{"compound": "Sr2ZnBN3", "space_group": "P4/mmm", "method": "HSE06", "remark": "doubtful: it includes the strain energy of another functional's geometry", "E_f [eV per atom]": -0.6}
{"compound": "Zr4Se5S3", "space_group": "Pm, No. 6", "method": "optB86b-vdW", "remark": "doubtful: it includes the strain energy of another functional's geometry", "E_f [eV per atom]": -1.5}
{"compound": "In-Ir-Li compound InIrLi2", "space_group": "I4/mmm, No. 139", "method": "LAK", "remark": "doubtful: it includes the strain energy of another functional's geometry", "E_f [eV per atom]": -0.2}
{"compound": "LiNCO", "space_group": "R-3, No. 148", "method": "optB86b-vdW", "remark": "doubtful: it includes the strain energy of another functional's geometry", "E_f [eV per atom]": -0.3}
{"compound": "Ru2Sn3Pb", "space_group": "Fmm2", "method": "HSE06", "E_f [eV per atom]": -0.1}
{"compound": "vanadium lead oxide VPbO2", "space_group": "R-3m, No. 166", "method": "mBEEF", "remark": "doubtful: it includes the strain energy of another functional's geometry", "E_f [eV per atom]": -1.9}
{"compound": "AgBC4N4", "space_group": "P-43m, No. 215", "method": "SevenNet-0 (machine-learned potential)", "E_f [eV per atom]": 0.2}
{"compound": "K4In4Po3Te", "space_group": "Cm, No. 8", "method": "r2SCAN", "E_f [eV per atom]": -0.8}